* ZnCu2SiTeS3 (space group P1, no. 1): r2SCAN+rVV10 shear modulus of elasticity 34 GPa, modulus of elasticity 90 GPa
* Ba2CaUO6 (space group P21/c): r2SCAN shear modulus of elasticity 45 GPa, modulus of elasticity 119 GPa
* ZnPdZr (space group P6_3/mmc, no. 194): r2SCAN shear modulus of elasticity 47 GPa, modulus of elasticity 127 GPa
* Ag3Pd2Y3 (space group P-62m, no. 189): r2SCAN+rVV10 shear modulus of elasticity 32 GPa, modulus of elasticity 84 GPa
* W2HfO8 (space group P2_13, no. 198): r2SCAN shear modulus of elasticity 34 GPa, modulus of elasticity 93 GPa
* Ti2WO6 (space group P42/mnm): r2SCAN shear modulus of elasticity 105 GPa, modulus of elasticity 275 GPa
* PaNaO3 (space group Pm-3m, no. 221): r2SCAN shear modulus of elasticity 60 GPa, modulus of elasticity 158 GPa
* Mg2V4O9 (space group C2/c): r2SCAN shear modulus of elasticity 96 GPa, modulus of elasticity 248 GPa
* Ni6WNb (space group Pmm2, no. 25): r2SCAN shear modulus of elasticity 96 GPa, modulus of elasticity 255 GPa
* Al2Sr3O6 (space group R32, no. 155): r2SCAN shear modulus of elasticity 46 GPa, modulus of elasticity 115 GPa
* Al2CuLiTe4 (space group I-4, no. 82): r2SCAN+rVV10 shear modulus of elasticity 20 GPa, modulus of elasticity 52 GPa
* Ba3FeRu2O9 (space group P63/mmc): r2SCAN shear modulus of elasticity 67 GPa, modulus of elasticity 171 GPa
* SnW (space group P2_13, no. 198): r2SCAN shear modulus of elasticity 54 GPa, modulus of elasticity 146 GPa
* Ga5ZnO8 (space group F-43m, no. 216): r2SCAN shear modulus of elasticity 71 GPa, modulus of elasticity 189 GPa
* Zr2Sc2N3 (space group C2/m, no. 12): r2SCAN shear modulus of elasticity 115 GPa, modulus of elasticity 284 GPa
* InSc2N (space group P6_3/mmc, no. 194): r2SCAN shear modulus of elasticity 75 GPa, modulus of elasticity 183 GPa